Calculated properties

Crystal; Space group; Case; Theory; Calculated band gap [eV]
ZnB4Sn; Pmmm; at 4 GPa; DFT (PBEsol); 0.00
MgS; No. 186; -1.5% biaxial strain in the (0001) plane; DFT-LDA; 3.08
TiMo2NbS8; No. 156; -1% uniaxial strain along [1-100]; optB88-vdW; 0.00
Hg2SeTe; No. 160; on the lattice of Cd2SeTe; HSE06 hybrid DFT; 0.00